DFT results

According to r²SCAN with semicore states, an O atom (bonded to 3 In at 2.09 to 2.23 Å) in amorphous InGaZnO4 (cooled at 270 K/ps) (defect-free, quenched sample 4) (remark: such values missed their lab check; a learned potential made the glass) has a quadrupole coupling C_Q of ¹⁷O of 3.67 MHz.